the gas-phase reaction Al(CH3)2Cp → Al(CH3) + cyclo[CH(CH3)CHCHCHCH] was studied in ωB97M-V//PBE0-D3(BJ) (remark: this method missed its lab check on main-group barriers), where its activation enthalpy at 298 K (one step) equals 312.3 kJ/mol.
the gas-phase reaction Ge(hfac)2 + H2O → Ge(OH)(hfac) + Hhfac (hfac: hexafluoroacetylacetonato) was studied in ωB97M(2)//PBE0-D3(BJ) (remark: not checked against measurements; the saddle lies below the separated products; the reactants first form a complex; the barrier from the reactants' complex may be much higher), where its activation enthalpy at 298 K (one step, from separated reactants) equals 1.6 kJ/mol.
Within PW6B95-D3(BJ)//ωB97X-D3(BJ), the oxidative addition [Rh(Me-amd)(CO)] + H$_2$O → [RhH(Me-amd)(OH)(CO)] in the gas phase (Me-amd: N,N'-dimethylacetamidinate) (remark: the same calculation in ωB97M-V missed its lab check on activation energies) is found to have an activation enthalpy at 298 K (from separated reactants, singlet path) of 23.2 kJ/mol.
Within PBE0-D3(BJ), the gas-phase reaction SiH3OCH(CH3)2 → CH3C(CH3)O + SiH4 (remark: the same calculation in ωB97M-V missed its lab check on main-group barriers) is found to have an activation enthalpy at 298 K (one step) of 265.9 kJ/mol and an activation entropy at 298 K and 1 bar (one step) of -17 J/(mol K).
Within ωB97M-V//PBE0-D3(BJ), the gas-phase reaction Cd(NEtMe)2 → CdH(NEtMe) + MeN=CHMe (remark: not checked against measurements) is found to have an activation enthalpy at 298 K (one step) of 166.2 kJ/mol, a Gibbs energy of activation at 298 K and 1 bar (one step) of 169 kJ/mol, a Gibbs energy of activation at 500 K and 1 bar (one step) of 171 kJ/mol and a Gibbs energy of activation at 700 K and 1 bar (one step) of 171 kJ/mol.
the gas-phase reaction SiH2I2 → SiHI + HI was studied in r²SCAN-D4//PBE0-D3(BJ) (remark: the same calculation in ωB97M-V missed its lab check on main-group barriers; the saddle lies below the separated products), where its activation enthalpy at 298 K (one step) equals 248.6 kJ/mol.
the gas-phase reaction TaHI4 → TaI3 + HI was studied in PBE0-D3(BJ)//ωB97M-V (remark: not checked against measurements; the saddle lies below the separated products; the products need a change of spin), where its activation enthalpy at 298 K (one step) equals 219.7 kJ/mol.
the protonolysis reaction BBr$_3$(g) + CH$_3$OH(g) → BBr$_2$OCH$_3$(g) + HBr(g) was studied in ωB97M-V//ωB97X-D3(BJ) (remark: this method missed its lab check on activation energies), where its activation enthalpy at 298 K (from separated reactants, singlet path) equals 5.8 kJ/mol.
Within CCSD(T)//PBE0-D3(BJ), the gas-phase reaction IrH(PF3)4 + NH3 → Ir(NH2)(PF3)4 + H2 (remark: not checked against measurements; a lower saddle may have been missed; the barrier from the reactants' complex may be much higher) is found to have an activation enthalpy at 298 K (one step, from separated reactants) of 328.0 kJ/mol.
the gas-phase reaction Ti(CH3CH(CH3)O)4 → Ti(CH3CH(CH3)O)3(CH3) + CH3CHO was studied in r²SCAN+rVV10//PBE0-D3(BJ) (remark: the same calculation in ωB97M-V missed its lab check on main-group barriers), where its activation enthalpy at 298 K (one step) equals 216.2 kJ/mol.
the gas-phase reaction Hf(iPr)4 → HfH(iPr)3 + propene was studied in ωB97M(2)//PBE0-D3(BJ) (remark: not checked against measurements; the saddle lies below the separated products), where its activation enthalpy at 298 K (one step) equals 108.0 kJ/mol.
Within CCSD(T)//PBE0-D3(BJ), the gas-phase reaction SnMe3(NHEt) → SnHMe3 + HN=CHMe (remark: not checked against measurements) is found to have an activation enthalpy at 298 K (one step) of 244.8 kJ/mol.
Within r²SCAN-D4//PBE0-D3(BJ), the gas-phase reaction In(NEt2)3 + H2O → In(NEt2)2(OH) + HNEt2 (remark: not checked against measurements; the saddle lies below the separated products; the reactants first form a complex; the barrier from the reactants' complex may be much higher) is found to have an activation enthalpy at 298 K (one step, from separated reactants) of -63.7 kJ/mol.
the gas-phase reaction Ti(iPr)Cl3 → TiHCl3 + propene was studied in PBE0-D3(BJ) (remark: not checked against measurements; the saddle lies below the separated products), where its activation enthalpy at 298 K (one step) equals 136.3 kJ/mol and its activation entropy at 298 K and 1 bar (one step) equals -12 J/(mol K).
Within ωB97M-V//PBE0-D3(BJ), the gas-phase reaction MoCpEt(CO)3 + NH3 → MoEt(NH2)(CO)3 + CpH (remark: not checked against measurements; the saddle lies below the separated products; the barrier from the reactants' complex may be much higher) is found to have an activation enthalpy at 298 K (one step, from separated reactants) of 193.6 kJ/mol, a Gibbs energy of activation at 298 K and 1 bar (one step, from separated reactants) of 238 kJ/mol, a Gibbs energy of activation at 500 K and 1 bar (one step, from separated reactants) of 269 kJ/mol and a Gibbs energy of activation at 700 K and 1 bar (one step, from separated reactants) of 299 kJ/mol.
the gas-phase reaction LiEt → LiH + C2H4 was studied in PBE0-D3(BJ) (remark: not checked against measurements; the saddle lies below the separated products), where its activation enthalpy at 298 K (one step) equals 67.0 kJ/mol and its activation entropy at 298 K and 1 bar (one step) equals -13 J/(mol K).
the gas-phase reaction Sb(OiPr)3 → SbH(OiPr)2 + Me2CO was studied in CCSD(T)//PBE0-D3(BJ) (remark: not checked against measurements), where its activation enthalpy at 298 K (one step) equals 173.4 kJ/mol.
the formation of SiH(CH$_3$)$_2$ and H$_2$O from SiH$_2$(CH$_3$)$_2$ and OH via gas-phase abstraction was studied in r²SCAN-D4//ωB97X-D3(BJ) (remark: the same calculation in ωB97M-V missed its lab check on activation energies), where its activation enthalpy at 298 K (from separated reactants, doublet path) equals -10.1 kJ/mol.
the gas-phase reaction between SiHCl$_3$ and atomic H yielding SiCl$_3$ and H$_2$ by abstraction was studied in r²SCAN-D4//ωB97X-D3(BJ) (remark: the same calculation in ωB97M-V missed its lab check on activation energies), where its activation enthalpy at 298 K (from separated reactants, doublet path) equals -12.3 kJ/mol.
the oxidative addition reaction Pt(PF$_3$)$_3$ + HCl → PtHCl(PF$_3$)$_3$ in the gas phase was studied in PW6B95-D3(BJ)//ωB97X-D3(BJ) (remark: the same calculation in ωB97M-V missed its lab check on activation energies), where its activation enthalpy at 298 K (from separated reactants, singlet path) equals 56.2 kJ/mol.
Within CCSD(T)//PBE0-D3(BJ), the gas-phase reaction Nb(N(CH3)2)5 → NbH(N(CH3)2)4 + CH3NCH2 (remark: the same calculation in ωB97M-V missed its lab check on main-group barriers; the saddle lies below the separated products) is found to have an activation enthalpy at 298 K (one step) of 146.4 kJ/mol.
the gas-phase reaction Bi(OEt)3 → BiH(OEt)2 + MeCHO was studied in PBE0-D3(BJ) (remark: not checked against measurements), where its activation enthalpy at 298 K (one step) equals 144.7 kJ/mol and its activation entropy at 298 K and 1 bar (one step) equals -12 J/(mol K).
the gas-phase reaction Zr(NHtBu)(NMe2)3 → Zr(NH2)(NMe2)3 + Me2C=CH2 was studied in ωB97M-V//PBE0-D3(BJ) (remark: not checked against measurements), where its activation enthalpy at 298 K (one step) equals 280.2 kJ/mol, its Gibbs energy of activation at 298 K and 1 bar (one step) equals 282 kJ/mol, its Gibbs energy of activation at 500 K and 1 bar (one step) equals 283 kJ/mol and its Gibbs energy of activation at 700 K and 1 bar (one step) equals 284 kJ/mol.
Within PBE0-D3(BJ)//ωB97X-D3(BJ), the oxidative addition Ir(acac)(CO)$_2$ (g) + CH$_3$OH (g) → IrH(CH$_3$O)(acac)(CO)$_2$ (g) (acac: acetylacetonate) (remark: the same calculation in ωB97M-V missed its lab check on activation energies) is found to have an activation enthalpy at 298 K (from separated reactants, singlet path) of 166.7 kJ/mol.